DFT results

Compound  Symmetry  Case  Functional  Remark  Structural relaxation energy of the q = +1 state from the atomic positions of the q = 0 state [eV]  Huang–Rhys factor for lattice relaxation after the charge-state change 0 → +1, evaluated in charge state +1  Effective vibrational energy ħΩ of the charge +1 state along the +1/0 configuration coordinate [meV]  Structural relaxation energy of the q = 0 state from the atomic positions of the q = +1 state [eV]  Huang–Rhys factor for lattice relaxation after the charge-state change +1 → 0, evaluated in charge state 0  Effective vibrational energy ħΩ of the charge 0 state along the +1/0 configuration coordinate [meV]
wurtzite AlN  P63mc  Mg on Al's site next to interstitial H, net spin 1 μB at charge +1 and 0 μB at charge 0  HISS  such values missed their lab check  0.82  14  52  1.05  15  64